PBEsol predicts that P at the (11-22)[1-100] symmetric tilt grain boundary of hcp Ru (0.95 nm² per solute atom) (remark: only its sign in r2SCAN was checked against measurements) has a Rice-Wang change in cleavage work per impurity atom (negative when embrittling), impurity at its minimum-energy site on either cleaved surface of -2.44 eV.
PBEsol gives fluorine at the coincidence-lattice interface between Mo(110) and the N-terminated (000-1) face of wurtzite-structure AlN (area per solute 0.84 nm², supercell with 6:5 surface cells, rotation angle 19.5°, in-plane strains in AlN of 1.4% and -0.6%) (remark: the same calculation in r2SCAN missed its lab check; an idealized interface, with no sites tried inside the AlN; a lower, rearranged form isn't counted; a lower, rearranged form on a fracture surface isn't counted) a change in ideal work of separation per segregant atom, Rice-Wang thermodynamic model, segregant on the Mo fracture surface (negative if embrittling) of -2.15 eV.
RPBE gives Si substituting for Al at the coincidence interface of Al3Sc(111) with Ti-terminated TiN(111) (one solute atom per 0.87 nm², matched at 1:4 surface cells, rotated by 0°, TiN strained by -3.4% and -3.4%) (remark: the same calculation in r2SCAN missed its lab check; an idealized interface, with no sites tried inside the TiN; the conductor would break within itself first) a Rice-Wang strengthening energy per solute atom (positive = strengthening, negative = embrittling), solute remaining on the TiN surface of 0.67 eV.
PBEsol gives P_Ti at the coherent C54-TiSi₂(001)/O-terminated SiO₂(0001) (α-quartz) interface (one solute in every 0.59 nm², 1:1 surface cells coincident, 0.1° twist, SiO₂ lattice strained by -2.9% and -3.4%, axes ordered from a (shortest) to c (longest)) (remark: the same calculation in r2SCAN missed its lab check; an idealized interface, with no sites tried inside the SiO2; the conductor would break within itself first; the fracture surfaces are metastable; the bare oxygen-rich face may have a lower form) a Rice-Wang strengthening energy per solute atom (positive = strengthening, negative = embrittling), solute remaining on the TiSi₂ surface of -3.38 eV.
RPBE predicts that H at the coincidence interface of Mo(110) with N-terminated TiN(111) (one solute atom per 0.98 nm², matched at 14:13 surface cells, rotated by 0.8°, TiN strained by 0.2% and -2.7%) (remark: the same calculation in r2SCAN missed its lab check; an idealized interface, with no sites tried inside the TiN; the fracture surfaces are metastable) has a Rice-Wang strengthening energy per solute atom (positive = strengthening, negative = embrittling), solute remaining on the TiN surface of -1.27 eV.
r2SCAN gives N in the symmetric tilt Σ3(112)/[1-10] GB of fcc Ir (0.72 nm² per solute atom) (remark: only its sign was checked against measurements) a solute-induced change in the work of separation per solute atom in the Rice-Wang model, solute staying where cleavage leaves it (negative = embrittling) of -2.00 eV and a change in work of separation per unit area (solute left in its as-cleaved position) of -0.44 J/m^2.
PBEsol predicts that Ti substituting for Si at the (011) twin boundary in MnP-type NiSi (one solute atom per 0.66 nm²) (remark: not checked against measurements) has a solute-induced change in the work of separation per solute atom in the Rice-Wang model, solute staying where cleavage leaves it (negative = embrittling) of -0.09 eV.
r2SCAN gives Cu at the Rh(111)/3C-SiC(111) coincidence interface with Si-terminated SiC (area per solute 0.75 nm², supercell with 4:3 surface cells, rotation angle 30°, in-plane strains in SiC of 0.7% and 0.7%) (remark: this method missed its lab check; an idealized interface, with no sites tried inside the SiC; the conductor would break within itself first) a change in ideal work of separation per segregant atom, Rice-Wang thermodynamic model, segregant on the Rh fracture surface (negative if embrittling) of -0.15 eV and an areal change in interface separation energy caused by the solute, solute left on the Rh surface of -0.03 J/m^2.
RPBE gives Ti at the coincidence interface of Cu(111) with N-terminated TiN(111) (one solute atom per 0.66 nm², matched at 4:3 surface cells, rotated by 30°, TiN strained by -2.4% and -2.4%) (remark: the same calculation in r2SCAN missed its lab check; an idealized interface, with no sites tried inside the TiN; the two sides sheared, so it depends on the coverage) a change in ideal work of separation per segregant atom, Rice-Wang thermodynamic model, segregant on the Cu fracture surface (negative if embrittling) of 2.71 eV.
r2SCAN gives Co at the coincidence interface of Cu(111) with N-terminated wurtzite AlN(000-1) (one solute atom per 0.72 nm², matched at 13:9 surface cells, rotated by 13.9°, AlN strained by -2.2% and -2.2%) (remark: this method missed its lab check; an idealized interface, with no sites tried inside the AlN; the fracture surfaces are metastable; the conductor would break within itself first; includes a transfer of charge that parted faces wouldn't have) a Rice-Wang strengthening energy per solute atom (positive = strengthening, negative = embrittling), solute remaining on the AlN surface of -1.36 eV and a ΔW_sep/A, solute on the AlN fracture surface of -0.30 J/m^2.
PBEsol predicts that carbon at the coincidence-lattice interface between Ru(0001) and the N-terminated (000-1) face of wurtzite-structure AlN (area per solute 0.76 nm², supercell with 4:3 surface cells, rotation angle 30°, in-plane strains in AlN of 0.5% and 0.5%) (remark: the same calculation in r2SCAN missed its lab check; an idealized interface, with no sites tried inside the AlN; includes a transfer of charge that parted faces wouldn't have) has a Rice-Wang strengthening energy per solute atom (positive = strengthening, negative = embrittling), solute remaining on the AlN surface of -3.07 eV.
r2SCAN gives Al substituting for Si at the Σ5 (210)[001] symmetric tilt grain boundary in fluorite NiSi2 (one solute atom per 1.30 nm²) (remark: not checked against measurements; the cut leaves faces that lie above the crystal's plain ones) a Rice-Wang change in cleavage work per impurity atom (negative when embrittling), impurity at its minimum-energy site on either cleaved surface of 0.38 eV, a W_sep(segregated) − W_sep(clean), solute at the lowest-energy site on either fracture surface of 0.05 J/m^2 and a FS segregation energy of the solute from a substitutional site in bulk NiSi₂, minimum-energy site on either fracture surface (negative = bound) of 0.43 eV.
PBEsol predicts that Cl substituting for Si at the coincidence interface of B20 CoSi(001) with N-terminated TiN(111) (one solute atom per 1.15 nm², matched at 6:15 surface cells, rotated by 0°, TiN strained by 1.5% and -2.4%) (remark: the same calculation in r2SCAN missed its lab check; an idealized interface, with no sites tried inside the TiN; the interface was relaxed in a higher electronic state) has a Rice-Wang strengthening energy per solute atom (positive = strengthening, negative = embrittling), solute remaining on the TiN surface of -1.56 eV.
PBEsol predicts that bcc Mo Σ3 (112)[1-10] symmetric tilt grain boundary containing S solute (0.73 nm² per solute atom) (remark: only its sign in r2SCAN was checked against measurements) has a Rice-Wang change in cleavage work per impurity atom (negative when embrittling), impurity at its minimum-energy site on either cleaved surface of -3.33 eV.
r2SCAN predicts that Co occupying an Al site at the coincidence-site-lattice Σ5 (310)[001] symmetric tilt boundary in θ-CuAl₂ (0.91 nm² per solute atom) (remark: not checked against measurements; a lower, rearranged form isn't counted) has a solute-induced change in the work of separation per solute atom in the Rice-Wang model, solute staying where cleavage leaves it (negative = embrittling) of 0.56 eV, a change in work of separation per unit area (solute left in its as-cleaved position) of 0.10 J/m^2 and a FS segregation energy of the solute from a substitutional site in bulk CuAl₂, solute remaining at the site exposed by cleavage (negative = bound) of -0.27 eV.
RPBE predicts that titanium at the Σ13 (320)[001] symmetric tilt boundary of face-centered cubic Cu (0.69 nm² per solute atom) (remark: only its sign in r2SCAN was checked against measurements) has a solute-induced change in the work of separation per solute atom in the Rice-Wang model, solute staying where cleavage leaves it (negative = embrittling) of 0.95 eV.
RPBE predicts that P at the Mo(110)/β-Si₃N₄(0001) coincidence interface (area per solute 1.05 nm², supercell with 15:2 surface cells, rotation angle 19.5°, in-plane strains in Si₃N₄ of 3.6% and 1.5%) (remark: the same calculation in r2SCAN missed its lab check; an idealized interface, with no sites tried inside the Si3N4; the fracture surfaces are metastable; includes a transfer of charge that parted faces wouldn't have) has a Rice-Wang strengthening energy per solute atom (positive = strengthening, negative = embrittling), solute remaining on the Si₃N₄ surface of 0.55 eV.
PBEsol predicts that P at the coherent interface of Rh(111) with Ru(0001) (one solute atom per 0.75 nm², matched at 1:1 surface cells, rotated by 0°, Ru strained by -0.6% and -0.6%) (remark: the same calculation in r2SCAN missed its lab check; an idealized interface, with no sites tried inside the Ru; the conductor would break within itself first) has a change in ideal work of separation per segregant atom, Rice-Wang thermodynamic model, segregant on the Rh fracture surface (negative if embrittling) of -1.69 eV.
RPBE predicts that C54 TiSi₂ with C substituted on Si sites at the (113) twin boundary (0.72 nm² of boundary area per solute atom, cell axes in order of increasing length a, b, c) (remark: not checked against measurements; the fracture surfaces are metastable) has a solute-induced change in the work of separation per solute atom in the Rice-Wang model, solute staying where cleavage leaves it (negative = embrittling) of -0.12 eV.
r2SCAN+rVV10 gives interstitial C at the coincidence interface of NiAl(110) with two sheets of graphene (1 solute per 1.04 nm², 9:20 surface-cell coincidence, twist 30°, graphene strain 0.8% and -1.2%) (remark: the same calculation in r2SCAN missed its lab check; an idealized interface, with no sites tried inside the graphene; may not be fully relaxed) a Rice-Wang strengthening energy per solute atom (positive = strengthening, negative = embrittling), solute remaining on the NiAl surface of 0.05 eV and a ΔW_sep/A, solute on the NiAl fracture surface of 0.01 J/m^2.
RPBE predicts that Mn at the coincidence interface of Rh(111) with Ti-terminated TiN(111) (one solute atom per 1.00 nm², matched at 16:13 surface cells, rotated by 13.9°, TiN strained by -0.4% and -0.4%) (remark: the same calculation in r2SCAN missed its lab check; an idealized interface, with no sites tried inside the TiN; the conductor would break within itself first) has a Rice-Wang strengthening energy per solute atom (positive = strengthening, negative = embrittling), solute remaining on the TiN surface of 1.18 eV.
RPBE gives In at the Cu/rock-salt TaN coincidence interface (Cu(111) ∥ TaN(111), Ta-terminated) (area per solute 0.72 nm², supercell with 13:9 surface cells, rotation angle 13.9°, in-plane strains in TaN of -2.3% and -2.3%) (remark: the same calculation in r2SCAN missed its lab check; an idealized interface, with no sites tried inside the TaN; the partner has distorted; the conductor would break within itself first) a Rice-Wang strengthening energy per solute atom (positive = strengthening, negative = embrittling), solute remaining on the TaN surface of -0.69 eV.
RPBE predicts that O at the Cu(111)/3C-SiC(111) coincidence interface with Si-terminated SiC (area per solute 0.72 nm², supercell with 13:9 surface cells, rotation angle 13.9°, in-plane strains in SiC of -1.4% and -1.4%) (remark: the same calculation in r2SCAN missed its lab check; an idealized interface, with no sites tried inside the SiC; the conductor would break within itself first; includes a transfer of charge that parted faces wouldn't have) has a Rice-Wang strengthening energy per solute atom (positive = strengthening, negative = embrittling), solute remaining on the SiC surface of -1.53 eV.
RPBE gives substitutional Co at the Al site of the Σ5 (310)[001] symmetric tilt grain boundary in CsCl-type NiAl (0.78 nm² per solute atom) (remark: not checked against measurements) a solute-induced change in the work of separation per solute atom in the Rice-Wang model, solute staying where cleavage leaves it (negative = embrittling) of 0.50 eV.
PBEsol predicts that interstitial N at the coincidence interface of tetragonal MoSi2(110) with β-Si3N4(0001) (one solute atom per 0.53 nm², matched at 3:1 surface cells, rotated by 29.9°, Si3N4 strained by 3.1% and 2.8%) (remark: the same calculation in r2SCAN missed its lab check; an idealized interface, with no sites tried inside the Si3N4; the fracture surfaces are metastable) has a Rice-Wang strengthening energy per solute atom (positive = strengthening, negative = embrittling), solute remaining on the MoSi₂ surface of -0.84 eV.
PBEsol predicts that interstitial B at the Σ5 (310)[001] symmetric tilt grain boundary in CsCl-type RuAl (one solute atom per 0.84 nm²) (remark: not checked against measurements) has a solute-induced change in the work of separation per solute atom in the Rice-Wang model, solute staying where cleavage leaves it (negative = embrittling) of 0.12 eV.
RPBE gives O at the (11-21)[1-100] symmetric tilt grain boundary of hcp Ti (0.74 nm² per solute atom) (remark: only its sign in r2SCAN was checked against measurements; the host has moments that may be an artifact) a Rice-Wang change in cleavage work per impurity atom (negative when embrittling), impurity at its minimum-energy site on either cleaved surface of -0.28 eV.
RPBE predicts that interstitial H at the coincidence interface of tetragonal WSi2(110) with Ta-terminated WC-type TaN(0001) (one solute atom per 0.71 nm², matched at 4:9 surface cells, rotated by 0.2°, TaN strained by 3.1% and 2.3%) (remark: the same calculation in r2SCAN missed its lab check; an idealized interface, with no sites tried inside the TaN; the conductor would break within itself first) has a Rice-Wang strengthening energy per solute atom (positive = strengthening, negative = embrittling), solute remaining on the TaN surface of -1.47 eV.
PBEsol gives Al substituting for Co at the coincidence interface of Si-terminated CoSi2(111) with Ta-terminated WC-type TaN(0001) (area per solute 0.86 nm², supercell with 7:12 surface cells, rotation angle 10.9°, in-plane strains in TaN of -2.2% and -2.2%) (remark: the same calculation in r2SCAN missed its lab check; an idealized interface, with no sites tried inside the TaN; the conductor would break within itself first) a Rice-Wang strengthening energy per solute atom (positive = strengthening, negative = embrittling), solute remaining on the CoSi₂ surface of -0.59 eV.
PBEsol gives Al at the coincidence interface between Ru(0001) and β-Si₃N₄(0001) (area per solute 1.58 nm², supercell with 25:3 surface cells, rotation angle 30°, in-plane strains in Si₃N₄ of 2.6% and 2.6%) (remark: the same calculation in r2SCAN missed its lab check; an idealized interface, with no sites tried inside the Si3N4) a change in ideal work of separation per segregant atom, Rice-Wang thermodynamic model, segregant on the Ru fracture surface (negative if embrittling) of -0.24 eV.
RPBE predicts that interstitial O at the coincidence interface of tetragonal MoSi2(110) with Ru(0001) (solute coverage 1 atom per 1.24 nm², 7:19 coincidence cell, 4.2° rotation, Ru strained 1.6% and 1.3%) (remark: the same calculation in r2SCAN missed its lab check; an idealized interface, with no sites tried inside the Ru; the conductor would break within itself first) has a Rice-Wang strengthening energy per solute atom (positive = strengthening, negative = embrittling), solute remaining on the MoSi₂ surface of -3.23 eV.
RPBE gives Si-site As at the commensurate MoSi₂(110)/TaN(0001) heterointerface, with tetragonal MoSi₂ and Ta-terminated TaN of WC type (area per solute 0.71 nm², supercell with 4:9 surface cells, rotation angle 0.1°, in-plane strains in TaN of 2.8% and 2.5%) (remark: the same calculation in r2SCAN missed its lab check; an idealized interface, with no sites tried inside the TaN; the conductor would break within itself first) a Rice-Wang strengthening energy per solute atom (positive = strengthening, negative = embrittling), solute remaining on the TaN surface of -2.39 eV.